Simulation summary

With optB88-vdW//rev-vdW-DF2, we obtain for the reaction HI* → H* + I* on Ru(0001) precovered with 11.8 O per nm² (1.02 nm² cell) (remark: the same calculation in rev-vdW-DF2 missed its lab check on clean surfaces' barriers; any barrier to entering the layer is left out; the saddle is mainly another motion than the bond's breaking) an energy of the transition state relative to the gas-phase reactant of -0.34 eV.